Calculated properties

[r²SCAN on r²SCAN+rVV10 geometries] hydroxylated wz-ZnO(0001) (5.6 μ-OH nm⁻²), surface Zn atom (bonded to 4 O; 1.3 Å below the adsorbate-free surface's top heavy atom) beside adsorbed atomic O, coverage 0.92 per nm² (remark: the slab has an unscreened polarization field; a bond of the surface opens): ground-state Bader charge of Zn = 1.29 e, final-state Bader charge of Zn, including the core-hole charge = 1.85 e
[r2SCAN] zinc-blende ZnS, Al_Zn-V_S associate, charge -1, atom: Zn with 3 S at 2.44 to 2.95 Å and 1 Al at 2.49 Å, 1.7 Å from the defect: ground-state Bader charge of Zn = 0.29 e, defect-induced change in the Bader charge on zinc = -0.65 e